Calculated properties

compound	symmetry	functional	result
TlCuPaSe3	Cmcm, #63	r²SCAN+rVV10 shifted to the HSE06 gap	refractive index along the a axis at 589 nm 2.92; refractive index along the b axis at 589 nm 2.68; index of refraction along c at a wavelength of 589 nm 2.90
MgGaAlTe2Se2	C2, #5	r²SCAN+rVV10 shifted to the HSE06 gap	refractive index n at 14° from [100] (λ = 589 nm) 2.71; refractive index along the b axis at 589 nm 2.75; RI at 589 nm (29° from the c axis) 2.77
C8H16LiNO	P-1, #2	r²SCAN+rVV10 shifted to the HSE06 gap	refractive index n at 29° from [100] (λ = 589 nm) 1.59; principal refractive index at 589 nm (29° from b) 1.60; RI at 589 nm (37° from the c axis) 1.78
Sr7Re4O19	C2/m, #12	r²SCAN shifted to the HSE06 gap	n(589 nm, E nearly ⊥ ac) 0.46; refractive index n at 3° from [100] (λ = 589 nm) 1.35; refractive index n for 589 nm light polarised almost normal to the a–b plane 0.68
RbK4CuAs2	P63/mmc, #194	r²SCAN+rVV10 shifted to the HSE06 gap	real part of the refractive index at 589 nm with the electric field perpendicular to c 2.72; index of refraction along c at a wavelength of 589 nm 3.74
RbCo2SbCl8	R-3, #148	r²SCAN+U+rVV10 shifted to the HSE06 gap	real part of the refractive index at 589 nm with the electric field perpendicular to c 1.99; index of refraction along c at a wavelength of 589 nm 2.01
Cs3KAu2O	Immm	r²SCAN shifted to the HSE06 gap	refractive index along the a axis at 589 nm 2.02; refractive index along the b axis at 589 nm 2.04; index of refraction along c at a wavelength of 589 nm 2.48
BaGeSe2	Pmc21	r²SCAN+rVV10 shifted to the HSE06 gap	refractive index along the a axis at 589 nm 3.56; refractive index along the b axis at 589 nm 2.74; index of refraction along c at a wavelength of 589 nm 2.93
CuPSe3	P42/mnm, #136	r²SCAN shifted to the HSE06 gap	real part of the refractive index at 589 nm with the electric field perpendicular to c 3.09; index of refraction along c at a wavelength of 589 nm 3.45
BiNpO4(OH)2	P-1, #2	r²SCAN shifted to the HSE06 gap	principal refractive index at 589 nm (54° from b) 2.08; refractive index n at 29° from [100] (λ = 589 nm) 2.41; RI at 589 nm (40° from the c axis) 2.54
C12H10Cu2N4O8	P21/c, #14	r²SCAN+rVV10 shifted to the HSE06 gap	refractive index along the b axis at 589 nm 1.76; RI at 589 nm (18° from the c axis) 1.82; refractive index n at 43° from [100] (λ = 589 nm) 1.96
Ba2AgO2F	R-3m, #166	r²SCAN shifted to the HSE06 gap	real part of the refractive index at 589 nm with the electric field perpendicular to c 1.92; index of refraction along c at a wavelength of 589 nm 1.88
(UO2)2(C2O4)(OH)2·2H2O	P-1, #2	r²SCAN+rVV10 shifted to the HSE06 gap	principal refractive index at 589 nm (24° from b) 1.66; refractive index n at 31° from [100] (λ = 589 nm) 1.80; RI at 589 nm (36° from the c axis) 1.82
Ca3Zr2SnN6	C2/m	r²SCAN shifted to the HSE06 gap	n(589 nm, E ⊥ ab) 2.72; refractive index along the b axis at 589 nm 2.99; refractive index along the a axis at 589 nm 2.99
LiHg2GaS4	I-42m, #121	r²SCAN shifted to the HSE06 gap	real part of the refractive index at 589 nm with the electric field perpendicular to c 2.76; index of refraction along c at a wavelength of 589 nm 2.72
HgCdTe2	Cm, #8	r²SCAN+rVV10 shifted to the HSE06 gap	refractive index n at 16° from [100] (λ = 589 nm) 3.19; RI at 589 nm (11° from the c axis) 3.21; refractive index along the b axis at 589 nm 3.24